{"formula": "hexagonal Ba1 Hg1 Sn1", "sg": "P6₃/mmc", "xc": "r2SCAN", "localised surface plasmon Q factor (−ε_1/ε_2) for 633 nm light": 0.43, "fraction of incident sunlight absorbed by an opaque specimen [%]": 49, "visible light transmittance of a 10 nm film [%]": 38, "energy width ΔE of the hyperbolic window [eV]": 0.00, "average interband ε₂ between 800 and 2500 nm": 24}